Zn2GeSiN4 [#121] by DFT (PBEsol) => volume 10.7 Å³/atom